[HSE] HZO (HfZrO4) (space group Pc), Zr-site Al complexed with an O vacancy, polar orthorhombic phase, Hf and Zr in alternate (001) planes, charge +2, spin 1/2, on the O site with 2 Hf and 2 Zr at a mean 2.19 Å, about C1 symmetry, nucleus: Hf with 6 O at 2.00 to 2.21 Å, 3.26 Å from the atom with the most spin (remark: the isotropic part lacks core polarization): principal ¹⁷⁷Hf hyperfine value (smallest in size) = -3.89 MHz, principal ¹⁷⁷Hf hyperfine value (middle in size) = -4.02 MHz, principal ¹⁷⁷Hf hyperfine value (largest in size) = -4.57 MHz
[DD-r2SCAN] beta-silicon nitride (space group P6_3/m), N-site S, ground-state structure at each charge state q (remark: a doubtful state; not checked against measurements): transition level above valence band (+1/-1) = 4.54 eV, pressure coefficient of the transition level's height above the valence band (+1/-1) = -5 meV/GPa, pressure coefficient of the transition level's depth below the conduction band (+1/-1) = 19 meV/GPa
[PBEsol (partly with r2SCAN force constants) + T-matrix and Boltzmann transport] cubic cadmium telluride, Cd-site Zn, neutral charge state, defect density 1×10²⁰ cm⁻³ (remark: the same calculation in r2SCAN missed its lab check; a lower structure may have been missed; this charge state may not be the stable one): reduction of the lattice thermal conductivity at 300 K = 8.9 %, added thermal resistivity at 300 K = 16 m K/kW
[HISS] one N atom replacing one O atom in a-InGaZnO4 at a reduced density of 5.24 g/cm³, on a threefold O site with Ga (1.80, 1.87 Å) and Zn (1.95 Å) neighbors in the defect-free host, Fermi energy at the conduction band edge, with respect to ½N2 and ½O2 (remark: a learned potential made the glass; not checked against measurements, and a related check on crystals missed; a single hole may be bound too weakly; one site in one model): formation energy (charge 0) = 4.69 eV